Simulation summary

## Zr2TcAl3 [P63/mmc], (10-10) surface
DFT-r2SCAN results
vacuum work function: 3.63 eV